- BaAs$_{2}$O$_{6}$ (space group C2/c), silicon dopant on an arsenic site, 4e (0, 0.53, 0.25): HSE06 (remark: further charges may be stable) transition level ε(-/0) measured from the VBM 0.88 eV, transition level ε(-/0) measured down from the CBM 4.12 eV
- Ca$_{2}$RhPtZn (space group Imm2), (010) facet, Ca-terminated, with RhPtZn beneath: r2SCAN surface relaxation Δz of the outer Ca atoms (relative to the slab center, outward positive) -0.16 angstrom
- cubic In$_{2}$O$_{3}$, titanium dopant on an indium site neighboring a tin dopant on an indium site: HSE06 (remark: shallow levels aren't counted) q (only stable state) 2 e
- AgMg$_{2}$InS$_{4}$ (space group I$\bar{4}$2m), (110) facet, AgInS$_{2}$-terminated, with Mg$_{2}$S$_{2}$ beneath, from the bulk band edges: r2SCAN E$_{vac}$ − E$_{VBM}$ 6.4 eV
- ScTi$_{2}$ (space group Cmcm), (001) facet, ScTi$_{2}$-terminated, with ScTi$_{2}$ beneath: r2SCAN sphere-integrated magnetisation of the outermost titanium atoms 0.98 μ_B
- ferroelectric BaAl$_{2}$O$_{4}$, magnesium dopant on an aluminum site, Wyck. 2b, frac. coords. 1/3 2/3 0.8: r²SCAN with HSE06 band edges transition level ε(-/0) measured from the VBM 1.59 eV, transition level ε(-/0) measured down from the CBM 4.21 eV
- calcite-type InBO$_{3}$ (space group R$\bar{3}$c), indium vacancy: r²SCAN with HSE06 band edges (remark: further charges may be stable) transition level ε(3-/2-) measured from the VBM 2.68 eV, transition level ε(3-/2-) measured down from the CBM 2.02 eV
- K$_{2}$LiGaF$_{6}$ (space group Fm$\bar{3}$m), gallium vacancy: r²SCAN with HSE06 band edges (remark: further charges may be stable) PL FWHM (300 K, electron capture, initial charge -2) 1.01 eV
- MgCN$_{2}$ (space group R$\bar{3}$m), sulfur dopant on a nitrogen site: r²SCAN with HSE06 band edges no-phonon line energy for hole trapping by the defect in charge state 0 2.81 eV, reorganisation energy λ for hole capture by a centre of charge 0 1.88 eV, mean phonon energy ħω for hole capture at q = 0 77 meV, lower bound on the electron–phonon coupling strength (Huang–Rhys S) for hole capture at defect charge 0 24.4, classical activation energy for non-radiative capture of a hole by the defect with charge 0 0.12 eV
- Cu2CoSnSe4 (space group I-42m), (112) surface, ending in 0.5 Se (out of 3 Se) over Cu2CoSn: r2SCAN work function Φ 4.8 eV
- LiCaYBr6 (space group P-31c), Mg on Y's site: r²SCAN+rVV10 with HSE06 band edges (remark: further charges may be stable) ZPL energy for electron capture by the 0 charge state 3.74 eV, reorganization energy for electron capture by the q = 0 defect 1.34 eV, mean phonon energy of the q → q − 1 electron-capture transition with q = 0 22 meV, lower-bound Huang-Rhys factor for capture of an electron by the defect with charge 0 60.8, classical nonradiative multiphonon (NMP) barrier for electron capture in charge state 0 1.07 eV, peak emission energy E$_{em}$ for electron capture at charge 0 (if radiative) 2.39 eV
- SiAs$_{4}$Se$_{8}$ (space group F$\bar{4}$3m), germanium dopant on an arsenic site, growth conditions most conducive to defect formation: r²SCAN+rVV10 with HSE06 band edges defect formation energy with E$_{F}$ halfway between the VBM and CBM 0.39 eV
- post-perovskite MgGeO$_{3}$, magnesium self-interstitial, growth conditions most conducive to defect formation: r²SCAN with HSE06 band edges defect formation energy of the +2 charge state for E$_{F}$ at the valence band edge -0.38 eV, defect formation energy of the 0 charge state for E$_{F}$ at the valence band edge 7.30 eV
- merwinite (Ca$_{3}$MgSi$_{2}$O$_{8}$), (100) facet, terminated by O (out of CaO$_{2}$), with CaO (out of CaO$_{2}$) and Si beneath, from the bulk band edges: HSE06 E$_{vac}$ − E$_{VBM}$ 8.4 eV
- Ba4Nb2TeO12 (space group R3m), interstitial Te, in the growth that favours it most: r²SCAN with HSE06 band edges (remark: further charges may be stable) defect formation energy with E$_{F}$ halfway between the VBM and CBM 4.44 eV
- BiIn$_{2}$S$_{4}$ (space group Imma), (110) facet, terminated by half a plane of S, with BiInS$_{2}$ beneath and, on the other side, terminated by half a plane of S, with In beneath: r²SCAN+rVV10 γ$_{avg}$ 0.35 J/m², mean surface stress (f$_{xx}$ + f$_{yy}$)/2 (tension positive) 0.7 N/m
- CaGeO3 perovskite (space group Pnma), Li on Ca's site: r²SCAN with HSE06 band edges number of unpaired electrons per defect of charge +1 0.00, number of unpaired electrons per defect of charge 0 1, number of unpaired electrons per defect of charge -1 0.00
- Cd4TeSeS2 (space group I-42m), Fe on Cd's site: r²SCAN+rVV10 with HSE06 band edges transition level ε(0/+) measured from the VBM 0.75 eV, transition level ε(0/+) measured down from the CBM 0.84 eV
- orthorhombic Sr$_{2}$ScGaO$_{5}$, gallium vacancy: r²SCAN with HSE06 band edges (remark: further charges may be stable) ZPL energy for electron capture by the -2 charge state 2.60 eV, reorganization energy for electron capture by the q = -2 defect 1.40 eV, mean phonon energy of the q → q − 1 electron-capture transition with q = -2 49 meV, lower-bound Huang-Rhys factor for capture of an electron by the defect with charge -2 28.7, classical nonradiative multiphonon (NMP) barrier for electron capture in charge state -2 0.26 eV, peak emission energy E$_{em}$ for electron capture at charge -2 (if radiative) 1.20 eV
- Ti3O3N2 (space group Cm): r²SCAN with HSE06 band edges (remark: Its two limits cross in one growth, so at every Fermi level some native defect's formation energy is below zero, and by these energies the crystal would disorder or decompose in that growth) p-type pinning level above the valence band edge 2.42 eV, n-type doping limit below the CBM 0.89 eV
- Sr$_{2}$ZrO$_{4}$ (space group Pbam), oxygen vacancy, 4g position, fractional coordinates 0.21, 0.05, 0, growth environment where the defect forms most readily: r²SCAN with HSE06 band edges (remark: further charges may be stable) defect formation energy of the +2 charge state for E$_{F}$ at the valence band edge -6.54 eV, defect formation energy of the +1 charge state for E$_{F}$ at the valence band edge -3.40 eV, defect formation energy of the 0 charge state for E$_{F}$ at the valence band edge 0.74 eV
- MgCd$_{4}$Te$_{5}$ (space group R3m), tellurium vacancy, at (0, 0, 0.55) on Wyckoff site 3a, growth optimized to form this defect: r²SCAN+rVV10 with HSE06 band edges (remark: further charges may be stable) defect formation energy with E$_{F}$ halfway between the VBM and CBM 1.67 eV
- Sr2Zn2As3 (space group C2/m): r2SCAN nearest-neighbour spacing d(As–As) 2.50 angstrom, d$_{NN}$(Zn–As) 2.53 angstrom, d$_{NN}$(Sr–As) 3.09 angstrom
- Pr2MoB2O9 (space group P-1), self-trapped electron: r2SCAN polaron binding energy 1.02 eV, trap level below the conduction band edge 2.15 eV, strain energy of the distorted lattice 1.13 eV, hopping barrier 0.36 eV
- Ge, sulfur at a substitutional site neighboring bismuth at a substitutional site: HSE06 binding energy of the complex (Bi$_{Ge}^{+}$ + S$_{Ge}^{0}$ → (Bi$_{Ge}$-S$_{Ge}$)$^{+}$, isolated defects minus complex) 1.24 eV, binding energy of the complex (Bi$_{Ge}^{+}$ + S$_{Ge}^{0}$ + 2 e⁻ → (Bi$_{Ge}$-S$_{Ge}$)$^{-}$, isolated defects minus complex) 1.35 eV
- CaF$_{2}$ (space group Fm$\bar{3}$m), oxygen dopant on a fluorine site neighboring a lanthanum dopant on a calcium site: HSE06 (remark: the host may rearrange around La_Ca–O_F(-2); shallow levels aren't counted) minimum stable charge -2 e
- BaAu2Al (space group Pnma), (101) surface, ending in Au over Ba and Au: r2SCAN work function Φ 2.5 eV
- LuNb$_{0.5}$Ta$_{0.5}$O$_{4}$ (space group C2/c), substitutionally disordered alloy: r2SCAN mixing enthalpy ΔH$_{mix}$ 0.3 meV per atom, regular-solution interaction parameter 0.008 eV per shared site, mass per unit volume 8.79 g/cm3, excess volume relative to Vegard's law -0.1 %
- Ga$_{3}$AlN$_{4}$ (space group Pm), nitrogen on the gallium site, Wyckoff 1b, (x, y, z) = (0.0, 0.5, 0.5): r²SCAN with HSE06 band edges (remark: further charges may be stable) emission bandwidth at 300 K for hole capture by a center of charge 0 0.54 eV
- CdBeTe$_{2}$ (space group Pmc2$_{1}$), (010) facet, Cd-terminated, with Te beneath: r²SCAN+rVV10 surface energy 0.5 J/m²
- Nb (space group Im-3m), Ti migration by the vacancy mechanism, bcc, on Nb's site, paired with a vacancy of Nb: r2SCAN migration barrier for 3D diffusion 0.50 eV, maximum saddle-point energy of jumps in which the solute moves 0.40 eV, diffusion activation energy Q 3.15 eV, formation energy of a vacancy 2.82 eV, solute-vacancy binding energy (positive = attractive) 0.17 eV; vs expt.: Nb (phase not stated): activation energy of diffusion = 86.9 kcal/mol (single crystal, for Ti, 1267 to 1765 K, radiotracer)
- PtHg4 (space group Im-3m), (100) surface, ending in half a plane of Hg over Pt: r2SCAN surface energy 0.8 J/m²